{"formula": "Na2TlLuO4", "sg": "P2/m, #10", "xc": "DFT-r2SCAN", "ΔE_f [eV atom⁻¹]": -2.1}
{"formula": "TaRe2Al", "sg": "Fm-3m, #225", "xc": "DFT-r2SCAN", "ΔE_f [eV atom⁻¹]": -0.3}
{"formula": "Tl2RaTe4", "sg": "P4/nbm, #125", "xc": "DFT-r2SCAN", "volume [Å^3/atom]": 41}
{"formula": "Mn3Fe3GeAs2", "sg": "P-62m, #189", "xc": "DFT-r2SCAN", "largest atom-resolved magnetic moment [Bohr magnetons]": 3.78, "magnetisation μ_0M [T]": 0.00, "abs((N_↑ − N_↓)/(N_↑ + N_↓)) at E_F [%]": 0.0, "energy by which FM order is favored over the best competing order [meV per magnetic atom]": -16}
{"formula": "NbCrGe", "sg": "P-62m, #189", "case": "no spin", "xc": "DFT-r2SCAN", "volume [Å^3/atom]": 15}
{"formula": "Ba3SiO3", "sg": "I-42m, #121", "xc": "G0W0 from r2SCAN, before the exciton", "computed G0W0 band gap without excitonic effects [eV]": 1.45}
{"formula": "Co3Fe2TiO8", "sg": "R-3m, #166", "xc": "DFT-r2SCAN", "ΔE_f [eV atom⁻¹]": -1.8}
{"formula": "Pm3Ac2S4", "sg": "P-3m1, #164", "xc": "r2SCAN+rVV10", "remark": "4f moments left out", "net magnetization [μB per atom]": 0.0}
{"formula": "KNa2In2Bi3", "sg": "Cmcm", "xc": "r2SCAN+rVV10", "volume [Å^3/atom]": 32}
{"formula": "K2ReBr6", "sg": "I4/m, #87", "xc": "r2SCAN+rVV10", "elastic shear modulus [GPa]": 7, "E-modulus [GPa]": 18}
{"formula": "Hg3Te2I2", "sg": "I2_13, #199", "observed": "Hg3Te2I2 (phase not stated): density = 7.08 g/cm³ (powder)", "xc": "r2SCAN+D3", "ρ [g/cm³]": 7.33, "E_hull (compound itself excluded from the hull) [meV/atom]": -44}
{"formula": "CdBeS2", "sg": "F-43m, #216", "xc": "DFT-r2SCAN", "volume [Å^3/atom]": 20}